Computed values

Compound & Space group & System & Theory & Remark & Result \\
\hline
tetragonal Ag1 Mg1 Sr2 & P4/mmm, no. 123 & - & DFT (PBEsol) & - & bulk elastic modulus 26 GPa \\
fluorite-type cobalt disilicide & Fm$\bar{3}$m, no. 225 & - & DFT (PBEsol) & doubtful & N(E) within ~0.4 eV of E$_F$ 0.324 states/eV per atom \\
rhombohedral In1 S2 Sc1 & R3m, no. 160 & - & hybrid DFT (HSE06) & - & calculated bandgap 0.9 eV \\
tetragonal C3 Nb1 V1 W1 & I4mm, no. 107 & uniaxially strained by +1.5% along [100] & PET-MAD-S 1.6 (machine-learned potential) & - & volume per atom 10 Å^3/atom \\
orthorhombic Cu6 S4 Se4 Sn1 W1 & Imm2, no. 44 & (010)-plane biaxial strain: +2.4%, cell clamped out of plane & PET-OMat-S (machine-learned potential) & without LO-TO splitting & top zone-centre optical mode 406 cm^-1 \\
hexagonal C2 Si1 Zn1 Zr4 & P$\bar{6}$m2, no. 187 & - & DFT (PBEsol) & without LO-TO splitting & top zone-centre optical mode 566 cm^-1 \\
triclinic Br2 Hg3 Sb2 & P$\bar{1}$, no. 2 & - & rVV10 & - & bulk elastic modulus 17 GPa \\
monoclinic Ag3 F7 Sn1 & Cm, no. 8 & pressure: 2 GPa & OFR2 & - & calculated E$_g$^dir 0.782 eV \\